monoclinic Hf4AsPTe4 [C2/m] | HISS | computed band-gap energy: 0.00 eV
triclinic Ta2HfNbC2 [P-1] | r2SCAN meta-GGA | enthalpy of formation: -0.71 eV atom⁻¹
tetragonal CaInN [P4/nmm] | r2SCAN meta-GGA | D(E) averaged from about 0.2 eV below to about 0.2 eV above E_F: 0.116 states/eV per atom
tetragonal BaLa3Pd [I4mm], keeping the BaSr3Pd lattice | DFT (PBEsol) | D(E) averaged from about 0.2 eV below to about 0.2 eV above E_F: 2.232 states/eV per atom
rhombohedral CaB2GeO6 [R-3] | HLE16 (remark: doubtful) | conduction-band effective mass: 1.69 m_e
rhombohedral Rb2AuI [R-3m] | BLYP | static relative permittivity: 6.7
TaTiZnGa [I-4m2] | LDA (VWN) | D(E) averaged from about 0.2 eV below to about 0.2 eV above E_F: 0.583 states/eV per atom | Fermi velocity averaged over the Fermi surface: 4.154 10⁵ m/s
trigonal VPtS3Te [P3m1] | rVV10 | D(E) averaged from about 0.2 eV below to about 0.2 eV above E_F: 0.416 states/eV per atom | spin polarisation near the Fermi level: 83.22 % | maximum local spin moment: 1.177 μ_B